{"compound": "wz-Al0.67Sc0.33N with a cation-site Y concentration of 8.33%", "system": "(0001) film, +2% biaxial strain, one Al28Sc16Y4N48 SQS, lowest-barrier unconstrained switching path found, 48 f.u.", "method": "r²SCAN+rVV10", "volume per cation site (at the transition state) [Å³]": 24.04, "c/a ratio (at the transition state)": 1.421, "calculated band gap (at the transition state) [eV]": 2.42}
{"compound": "gas-phase ion-pair formation e⁻ + AlCl(OSiMe3) → AlCl⁻ + OSiMe3⁺ (rearranged) + e⁻", "method": "PBE0-D3(BJ)//ωB97X-D3(BJ)", "remark": "not checked against measurements", "thermochemical threshold energy at 0 K [eV]": 9.42}
{"compound": "5-layer WS2 slab with the stacking sequence AbA-BcB-CaC-AbA-BcB", "system": "atomic planes listed from the bottom, A/B/C for anions and a/b/c for cations", "method": "DFT-LDA", "remark": "not checked against measurements", "calculated band gap [eV]": 0.89}
{"compound": "an isolated pair of neutral Zr and Ba atoms", "system": "lowest electronic state found, relative to the separate atoms", "method": "scalar-relativistic r²SCAN", "remark": "not checked against measurements; r2SCAN's free Zr atom has a configuration that isn't the lowest in CCSD(T)", "interaction energy (1.1 Å apart) [eV]": 184.8, "interaction energy (1.2 Å apart) [eV]": 125.5, "interaction energy (1.3 Å apart) [eV]": 85.72, "interaction energy (1.4 Å apart) [eV]": 57.94, "interaction energy (1.5 Å apart) [eV]": 38.81, "interaction energy (1.6 Å apart) [eV]": 25.84}